Relaxed structures from a DFT study of Si on Ga's site near the interface of amorphous Al2O3 on amorphous InGaZnO4

They can include metastable forms and reference structures, such as a clean host or a free molecule. Learned potentials proposed many of the starting structures, and made any amorphous part.

A periodic cell (Al104Ga39In40O316SiZn40, charge +1), relaxed in HSE06:
540
Lattice="11 11 0 -11 11 0 0 0 25.6374" pbc="T T T"
O -3.415 9.382 0.202
O 7.577 9.465 0.225
O 0.259 20.92 0.224
Ga -2.684 3.738 0.287
O 0.285 9.853 0.274
Si -2.515 15.275 0.29
In 2.618 3.923 0.464
In 2.605 14.928 0.513
O -5.309 7.154 0.634
Zn 6.881 11.217 0.644
O 5.726 7.182 0.679
Zn -4.097 11.112 0.728
Zn -7.513 11.51 0.677
Zn 3.5 11.525 0.654
In -1.586 9.022 1.042
O -2.017 5.316 1.058
In -0.033 6.093 1.148
In -7.407 7.533 1.063
In 3.602 7.497 1.072
O 1.41 7.658 1.115
O -5.272 14.175 1.106
Ga -5.312 16.287 1.128
Ga 5.667 16.276 1.081
O -2 16.612 1.064
O 1.424 18.751 1.109
In -1.591 20.086 1.053
O 5.767 14.2 1.171
In 0.059 17.192 1.191
O 3.841 5.378 1.288
O 3.812 16.397 1.312
O -2.126 14.133 1.391
Zn -0.119 13.886 1.549
O -1.916 2.677 1.605
Zn 0 2.873 1.611
O -7.675 9.782 1.59
O 3.331 9.788 1.58
O -7.978 13.185 1.633
O 2.961 13.175 1.637
O 0.383 0.943 1.721
O 0.132 11.983 1.68
Zn -9.554 9.68 1.83
Zn 1.466 9.551 1.851
O 0.92 4.456 2.194
O 0.807 15.449 2.204
O -5.256 11.25 2.321
O 5.794 11.272 2.319
O -1.335 7.497 2.519
O -2.247 10.506 2.466
O 8.808 10.565 2.496
Ga -5.19 13.085 2.519
Ga 5.812 13.09 2.57
O -1.316 18.594 2.561
O -4.624 5.542 2.856
Zn -2.564 5.774 2.916
O -4.6 16.54 2.881
Zn -2.54 16.963 3.042
O -6.691 7.695 3.073
O 4.295 7.689 3.083
Ga -0.692 11.234 3.115
Ga 10.369 11.298 3.097
Ga -8.142 13.018 3.44
Ga 2.835 13.012 3.449
Zn -2.189 13.936 3.428
Zn -2.149 2.85 3.515
O 0.394 9.706 3.489
In -6.731 9.868 3.47
In 4.274 9.876 3.459
O 0.429 20.747 3.513
O 1.076 6.706 3.711
O -3.763 12.981 3.661
O 1.068 17.711 3.659
O 7.166 13.034 3.808
O -6.368 13.645 3.868
O 4.591 13.646 3.874
Ga 1.36 4.86 3.97
Ga -0.261 7.942 3.958
Zn -5.99 15.659 4.005
Zn 4.989 15.663 3.987
Ga 1.319 15.862 3.972
Ga -0.212 19.006 3.979
In -3.633 10.89 4.128
In 7.387 10.898 4.141
O -8.082 11.345 4.13
O 2.881 11.326 4.105
O -1.694 15.572 4.229
O -1.71 4.544 4.259
Zn 2.887 7.104 4.282
In -4.983 7.321 4.295
In 5.997 7.328 4.313
Zn 2.892 18.096 4.257
O 1.66 2.999 4.383
O -4.984 9.378 4.439
O 6.027 9.382 4.408
O -0.93 12.483 4.438
O 1.634 14.001 4.375
O -0.885 1.459 4.496
O 3.224 5.169 4.574
O 3.194 16.164 4.551
O -3.107 6.903 5.011
Zn 1.604 10.16 5.04
O -3.104 17.884 4.984
O -8.043 8.808 5.125
O 2.976 8.822 5.13
Zn -9.369 10.195 5.055
O -2.237 10.079 5.485
O 8.753 10.066 5.517
Ga -5.352 13.395 5.534
Ga 5.683 13.392 5.516
O -4.797 15.162 5.515
O 6.159 15.19 5.527
Zn 0.121 2.957 5.681
O -0.377 8.11 5.745
Zn 0.116 13.954 5.669
O -0.363 19.113 5.766
O 0.849 4.913 5.884
O -4.423 11.897 5.905
O 6.561 11.866 5.939
O 0.84 15.918 5.877
In -2.761 5.005 5.955
In -2.742 15.971 5.961
O -5.962 6.822 6.115
O 5.055 6.832 6.141
In 2.769 4.04 6.389
In 2.775 15.033 6.37
In 9.767 11.539 6.51
In -1.25 11.567 6.475
In -2.347 8.236 6.571
O -6.897 13.315 6.59
O 4.113 13.314 6.581
In -2.346 19.225 6.579
Zn 0.274 6.543 6.734
O -10.175 10.739 6.743
O 0.81 10.747 6.72
Zn 0.28 17.54 6.747
In -7.133 8.293 6.931
In 3.862 8.299 6.946
O -1.28 2.598 7.044
O -1.305 13.631 7.005
Zn -8.291 11.939 7.138
Zn 2.718 11.94 7.128
O 1.474 2.545 7.203
O 1.468 13.548 7.194
O -6.844 10.394 7.288
O 4.145 10.393 7.303
Zn -5.375 5.39 7.385
O -1.615 6.31 7.368
Zn -5.363 16.41 7.415
O -1.62 17.3 7.357
O 1.723 7.707 7.617
In -4.636 10.829 7.649
O 1.725 18.691 7.628
In 6.368 10.818 7.677
O -3.573 4.434 7.782
O -3.946 8.825 7.791
O 7.051 8.806 7.803
O -3.579 15.448 7.794
Ga 0.811 9.323 7.927
Ga 0.815 20.305 7.937
O 3.993 4.493 7.996
O 3.977 15.49 7.996
O -2.569 11.435 8.139
O 8.433 11.417 8.168
In -2.919 13.569 8.517
In 8.081 13.56 8.519
O -4.925 12.892 8.637
Ga -6.594 13.722 8.569
Ga 4.402 13.719 8.563
O -0.874 9.07 8.657
O 6.073 12.895 8.654
O -0.866 20.062 8.681
In 0.232 3.027 8.831
In 0.241 14.039 8.828
Zn -2.451 5.518 9.013
O -6.798 8.325 9.019
O 4.196 8.33 9.034
Zn -2.45 16.528 9.023
O -7.664 12.168 9.111
O 3.326 12.172 9.113
Ga -7.108 10.219 9.184
Ga 3.882 10.225 9.197
O -5.084 6.112 9.273
O 5.919 6.12 9.297
O -9.016 9.773 9.352
O 1.97 9.78 9.354
O -0.039 12.104 9.537
O -0.037 1.097 9.559
O -1.57 3.8 9.643
Zn 2.249 7.6 9.588
In -4.7 8.142 9.634
O -1.564 14.804 9.635
Zn 2.257 18.593 9.59
In 6.297 8.149 9.654
O -5.293 10.382 9.772
O 5.701 10.386 9.785
O 1.66 3.918 10.016
In -1.635 10.93 9.979
In 9.365 10.932 10.015
O 1.649 14.924 10.034
Zn -9.329 11.514 10.14
Zn 1.662 11.525 10.144
O -2.679 7.067 10.224
Ga -1.019 7.917 10.159
O -2.67 18.069 10.239
Ga -1.011 18.924 10.195
Ga 4.703 5.302 10.391
O 0.48 6.933 10.4
O -6.489 14.446 10.375
O 4.5 14.444 10.376
Ga 4.704 16.299 10.372
O 0.488 17.94 10.428
Zn -4.858 12.229 10.544
Zn 6.133 12.244 10.558
O -2.909 12.512 10.581
O 8.084 12.512 10.596
O 3.222 6.437 10.772
O 3.226 17.429 10.771
Ga 2.859 3.042 11.19
Ga 2.851 14.048 11.2
O -1.264 9.385 11.317
O -1.257 20.387 11.354
In 1.181 5.333 11.612
In 1.173 16.341 11.642
In -1.811 2.848 11.75
O -8.823 12.435 11.704
O 2.17 12.436 11.716
O -7.61 9.348 11.85
In -1.812 13.847 11.751
O 3.393 9.37 11.855
O -5.552 5.929 12.034
O 5.444 5.939 12.047
Zn -3.452 6.275 11.975
Ga -6.767 7.514 11.987
Ga 4.23 7.526 11.991
O -5.099 8.481 11.952
O 5.904 8.488 11.963
Zn -3.448 17.284 11.989
O -5.742 12.209 12.228
O 5.257 12.221 12.245
O -0.049 3.681 12.272
O -0.066 14.705 12.287
O -2.881 4.523 12.409
Zn -6.007 10.325 12.414
Zn 5 10.335 12.428
O -2.886 15.526 12.408
O 2.837 4.275 12.52
O 2.824 15.274 12.538
O -0.879 1.08 12.799
O -0.871 12.086 12.793
Ga 0.943 1.284 13.045
Ga -1.205 8.948 13.12
Ga 0.95 12.274 13.07
O -2.695 7.755 13.222
O -2.689 18.761 13.245
Ga -1.202 19.961 13.168
Ga -8.71 9.095 13.331
Ga 2.292 9.117 13.338
Zn 4.351 4.902 13.447
O 0.547 8.287 13.427
Zn 4.35 15.906 13.444
O 3.266 7.362 13.52
O 3.273 18.345 13.524
O 0.545 19.284 13.464
O 0.585 5.62 13.645
Ga -5.06 13.035 13.681
Ga 5.938 13.044 13.701
O 0.566 16.631 13.687
Ga -4.31 8.43 13.763
Ga 6.696 8.441 13.779
O -3.21 13.183 13.765
O 7.788 13.186 13.789
O -9.431 10.762 13.874
O 1.549 10.756 13.92
O -5.126 14.835 14.031
O 5.874 14.847 14.035
Al 0.072 3.999 14.063
Al -3.239 4.055 14.07
O -4.752 10.177 14.071
O 6.251 10.188 14.084
Al 0.056 15.003 14.077
Al -3.247 15.058 14.068
O 1.017 2.529 14.342
O 0.997 13.53 14.358
O -1.504 9.937 14.62
Al 0.659 6.988 14.652
O 9.5 9.942 14.672
Al 0.643 17.998 14.704
In -1.693 12.068 14.788
In 9.309 12.068 14.804
O -1.547 3.81 14.852
O -1.564 14.794 14.861
O -3.516 5.569 15.055
O -7.869 9.235 15.107
O 3.129 9.238 15.112
O -3.515 16.582 15.051
O -5.247 7.594 15.224
O 5.746 7.606 15.228
Al -7.343 7.505 15.334
Al 3.654 7.513 15.331
O 4.138 5.705 15.354
O -5.678 12.446 15.363
O 5.314 12.451 15.379
O 4.131 16.694 15.368
O -0.784 7.234 15.613
Al -9.024 10.471 15.599
O 1.986 6.782 15.749
Al 1.962 10.439 15.657
Al -4.812 10.927 15.664
Al 6.187 10.936 15.681
O -0.775 18.264 15.701
O 3.094 3.417 15.837
Al -5.163 5.669 15.823
Al -5.159 16.694 15.823
O 1.99 17.773 15.779
O 3.075 14.402 15.858
Al 1.433 2.535 16.084
O 0.687 4.274 16.093
Al 2.463 5.059 16.094
Al -2.342 6.488 16.057
Al -1.152 8.963 16.077
Al 1.41 13.525 16.102
O 0.665 15.266 16.113
Al 2.453 16.042 16.111
Al -2.356 17.513 16.067
O -3.18 11.334 16.213
O 7.818 11.338 16.233
Al -1.155 20.007 16.18
O -8.715 12.01 16.302
O 2.24 11.998 16.324
O 0.528 20.699 16.336
O -2.798 8.236 16.377
O 8.174 8.253 16.372
O 0.493 9.645 16.37
Al -6.377 13.773 16.394
Al 4.6 13.757 16.422
O -0.445 1.88 16.476
O -0.471 12.87 16.491
Al -1.156 3.586 16.667
Al -1.167 14.576 16.672
O -5.442 9.743 16.797
O 5.539 9.758 16.807
O -5.232 15.107 16.768
O 5.754 15.09 16.786
Al -4.476 8.199 16.928
Al 6.502 8.215 16.933
O -2.049 5.155 17.212
O 8.095 13.828 17.247
O -2.053 16.151 17.204
O -7.033 7.668 17.303
O 3.978 7.668 17.3
O -2.915 13.817 17.277
O -4.338 6.372 17.366
O -4.342 17.384 17.373
Al -3.707 4.339 17.619
Al -3.71 15.338 17.622
O -8.216 10.2 17.729
O 2.742 10.161 17.702
Al -6.78 9.31 17.849
Al -3.095 12.151 17.771
Al 7.896 12.178 17.78
O 2.532 5.219 17.864
Al 4.202 9.313 17.857
O 4.29 12.926 17.933
O -6.654 12.96 17.922
O 2.499 16.197 17.889
Al 1.045 20.631 18.027
O 1.57 2.584 18.053
Al 1.006 9.559 18.075
Al -8.311 12.082 18.128
O 1.535 13.568 18.079
Al 2.631 12.048 18.151
Al 2.762 6.875 18.347
Al 2.709 17.879 18.305
O -0.852 20.141 18.398
O -0.652 3.521 18.493
O -0.8 9.06 18.53
O -0.666 14.527 18.509
O 1.358 18.978 18.485
Al -0.095 1.797 18.606
Al 1.172 4.304 18.643
O 1.402 7.94 18.599
Al -0.119 12.77 18.622
O -4.278 8.473 18.715
O 6.708 8.489 18.722
O -4.499 11.522 18.658
O 6.489 11.553 18.659
O -1.679 11.787 18.749
O 9.331 11.836 18.741
Al 1.135 15.283 18.674
O -10.124 11.211 18.817
O 0.868 11.175 18.826
O 0.134 5.741 18.922
O 0.143 16.775 18.966
Al -3.79 17.791 19.144
Al -1.531 5.044 19.216
Al -3.796 6.762 19.151
Al -1.545 16.072 19.175
Al -0.312 18.497 19.151
O -3.539 4.746 19.336
Al -0.29 7.426 19.298
O -3.514 15.774 19.332
O -2.043 17.873 19.261
O -2.055 6.827 19.36
Al -5.837 12.528 19.463
Al 5.109 12.519 19.47
O -6.439 9.357 19.645
O 4.549 9.358 19.645
Al -1.503 10.268 19.628
Al 9.485 10.315 19.606
Al -4.608 9.953 19.787
Al 6.378 9.979 19.789
O 3.528 6.717 19.939
O -7.597 11.923 19.873
O 3.324 11.896 19.895
O 3.409 17.73 19.93
O 1.932 4.228 20.339
O -5.08 6.377 20.338
O 0.484 1.93 20.419
O 6.023 6.407 20.423
O 0.395 12.862 20.429
O 1.776 15.187 20.411
O -2.988 10.104 20.49
O 8.005 10.166 20.478
O -4.942 13.826 20.453
O 5.955 13.816 20.456
Al -6.19 7.743 20.721
Al 4.878 7.774 20.742
Al -10.029 11.215 20.69
Al 0.971 11.164 20.706
O -8.905 9.795 20.832
Al -4.756 15.648 20.841
Al 6.125 15.622 20.782
O -1.222 4.678 20.942
O 2.093 9.734 20.877
Al -7.228 10.506 20.913
Al 3.756 10.495 20.946
O -5.366 11.375 20.909
O 5.558 11.366 20.881
O -1.25 15.776 20.91
O 0.079 18.686 20.875
O 0.132 7.446 21.024
Al 2.866 16.453 21.03
O -0.556 21.395 21.04
Al 3.008 5.454 21.053
O -0.542 10.295 21.06
Al 1.347 2.983 21.465
O -4.828 8.763 21.456
O 6.202 8.82 21.461
Al 1.112 13.963 21.532
O 4.304 15.574 21.632
Al -0.088 17.035 21.582
O 4.441 4.56 21.661
Al 1.656 19.22 21.73
Al 0.089 5.736 21.8
Al 1.702 8.13 21.781
Al -4.367 12.712 21.781
Al 6.562 12.679 21.822
O -7.428 8.161 22.001
O 3.652 8.168 22.033
O 1.67 17.274 22.047
O 1.863 6.244 22.14
Al -3.377 9.496 22.092
Al 7.597 9.652 22.119
O 8.232 13.34 22.244
O -3.827 4.84 22.29
Al -2.139 4.18 22.375
O -2.704 13.27 22.406
Al -1.935 15.107 22.448
O -3.706 15.779 22.375
O 0.969 11.434 22.52
O -9.999 11.489 22.502
O -8.26 13.429 22.492
O 0.484 3.953 22.624
O 2.549 13.519 22.582
O -7.13 10.886 22.721
O -0.038 14.612 22.697
Al -0.37 10.148 22.84
O 3.835 10.965 22.757
Al -0.395 21.274 22.834
O -1.92 8.961 22.937
Al -6.804 14.332 22.915
Al 4.073 14.37 22.913
O 9.066 9.134 22.977
O -3.907 10.999 23.047
O 6.967 11.118 23.004
O -1.139 17.091 22.986
O -1.182 5.87 23.094
O -5.372 13.294 23.133
O 5.557 13.411 23.115
O 0.763 19.883 23.244
O 0.804 8.811 23.283
Al -8.521 11.825 23.284
Al 2.412 11.859 23.316
O -5.98 6.399 23.621
Al -6.86 7.865 23.618
Al -4.435 5.705 23.712
O 5.147 6.391 23.697
Al 4.196 7.831 23.652
Al -5.649 10.764 23.692
Al 5.324 10.811 23.722
Al -1.705 7.383 23.762
Al -2.608 12.162 23.825
Al -4.279 16.741 23.755
Al -1.665 18.535 23.753
Al 8.675 12.712 23.857
O -1.687 3.517 24.185
O -3.409 7.094 24.175
O -5.618 9.065 24.197
O 5.369 9.104 24.242
O -1.071 11.329 24.168
O 9.988 11.54 24.154
O -3.349 18.191 24.204
Al 0.105 3.915 24.307
Al 0.053 14.893 24.394
O -1.747 15.004 24.502
O -6.869 14.442 24.671
O 4.037 14.469 24.684
O 2.83 19.041 24.746
O 2.862 7.983 24.765
O -8.883 11.507 24.934
Al 1.07 8.345 25.013
O 2.076 11.516 24.968
Al 5.69 13.637 25.011
Al 1.054 19.432 24.988
O -4.318 4.569 25.109
Al -5.307 13.424 25.053
O 1.025 5.096 25.215
O -0.712 7.618 25.215
Al -4.44 8.151 25.162
Al 6.57 8.201 25.198
O -5.908 11.683 25.188
O 5.161 11.796 25.207
O -3.58 12.674 25.185
O 7.479 12.946 25.172
O 1.037 16.061 25.233
O -0.687 18.682 25.228
O 0.569 2.556 25.325
O 0.436 13.488 25.322
O -4.032 15.73 25.318
Al 0.417 0.741 25.475
Al 0.346 11.675 25.482
